First-principles data

amorphous HfO2 with 6.7 OH/nm², reaction O-[C2H6ClSi]* + HfCl4 → O-HfCl3* + [C2H6ClSi]Cl at a full inhibitor layer of dichlorodimethylsilane (bound by SiMe2Cl2 + H* → SiC2H6Cl* + HCl; 3.3 per nm²), less one molecule per cell,, 1.19 nm² cell, gas at 10 Pa
functional: transition-state theory on optB88-vdW//r2SCAN+rVV10
remark: not checked against measurements; an unconfirmed saddle; one patch of a glass that a learned potential made; other bonds change too; with estimated vibrations
log10 of the net rate per site in s⁻¹, ignoring competing reactions (150 °C): -8.4
log10 of the net rate per site in s⁻¹, ignoring competing reactions (250 °C): -7.0
log10 of the net rate per site in s⁻¹, ignoring competing reactions (350 °C): -6.0

bare TiN(100), reaction [C4H11Si]* + Ru(tmm)(CO)3 → [C4H11Si]Ru(tmm)(CO)2* + CO (Ru(tmm)(CO)3 = tricarbonyl(trimethylenemethane)ruthenium) at a full inhibitor layer of butylsilane (bound by SiH3(nBu) → SiC4H11* + ½ H2; 5.6 per nm²), 1.78 nm² cell, gas at 10 Pa
functional: transition-state theory on rev-vdW-DF2//r2SCAN+rVV10
remark: not checked against measurements; from a constrained structure, not a true saddle; its electronic state is in doubt; other bonds change too; with estimated vibrations
log10 of the rate constant of the reaction from the adsorbed state in s⁻¹ (250 °C): -55.0